DFT results

In3VO7 in R3m (+1% biaxial strain in the (0001) plane) was studied in PET-MAD-S 1.6+D3(BJ) (machine-learned potential), where its atomic volume equals 14.7 Å^3/atom. tetragonal Zn7InN2 in P4/mmm, No. 123 (using the Mn7InN2 cell parameters) was studied in SOGGA, where its calculated Eg equals 0.00 eV. Within r2SCAN+D3(BJ), monoclinic VCdBr4 in C2/m, No. 12 (ferromagnetic alignment) is found to have a maximum local spin moment of 2.568 μB. trigonal RuIr in P-3m1, No. 164 ((0001) biaxial strain, ε = -2%) was studied in SCAN, where its average vF equals 5.763 10⁵ m/s, its elastic strain energy equals 27.33 meV/atom and its mean biaxial stress (tension positive) equals -17.30 GPa.